Calculated properties

At the r2SCAN+rVV10 level, glassy Si$_{0.51}$Mg$_{0.2}$B$_{0.19}$Al$_{0.1}$O$_{0.694}$N$_{0.641}$ (remark: a learned potential made the glass) shows a mean bond length of 1.779 Å and a formation energy of -1.978 eV/atom.